First-principles data

Cu₃Ni (110) surface in Pmmm, #47, 4.1 Å slab / DFT-PBEsol / average nearest-neighbor distance ⟨dNN⟩ 2.435 Å / distance between the top and bottom atomic planes of the slab 2.074 Å / minimum atomic pair distance r_min 2.340 Å
W (111) surface in Im3̄m, #229, 10.1 Å slab / DFT-PBE / average nearest-neighbor distance ⟨dNN⟩ 2.612 Å / distance between the top and bottom atomic planes of the slab 8.639 Å / minimum atomic pair distance r_min 2.495 Å
Tl2ZnGeSe4 in I-42m, (100) surface, 11.9 Å film / DFT-PBEsol / average nearest-neighbor distance ⟨dNN⟩ 2.597 Å / distance between the top and bottom atomic planes of the slab 10.43 Å / minimum atomic pair distance r_min 2.357 Å
monteponite (CdO), (001) facet, 4.7 Å slab / DFT-PBEsol / average nearest-neighbor distance ⟨dNN⟩ 2.337 Å / distance between the top and bottom atomic planes of the slab 2.369 Å / minimum atomic pair distance r_min 2.337 Å
pyrite-type PdSe₂ (001) surface, 9.4 Å slab / DFT-PBE / average nearest-neighbor distance ⟨dNN⟩ 2.474 Å / distance between the top and bottom atomic planes of the slab 7.880 Å / minimum atomic pair distance r_min 2.401 Å
Pb4SnSe4Te in R3m, (11-20) surface, 8.7 Å film / DFT-PBEsol / average nearest-neighbor distance ⟨dNN⟩ 2.848 Å / distance between the top and bottom atomic planes of the slab 6.855 Å / minimum atomic pair distance r_min 2.755 Å
BaCuO₃Sr (100) surface in C2/m, #12, 19.5 Å slab / DFT-PBE / average nearest-neighbor distance ⟨dNN⟩ 2.195 Å / distance between the top and bottom atomic planes of the slab 17.03 Å / minimum atomic pair distance r_min 1.934 Å
Co₂NiSi₆ (112̄0) surface in P3̄m1, #164, 7.5 Å slab / DFT-PBEsol / average nearest-neighbor distance ⟨dNN⟩ 2.290 Å / distance between the top and bottom atomic planes of the slab 5.781 Å / minimum atomic pair distance r_min 2.256 Å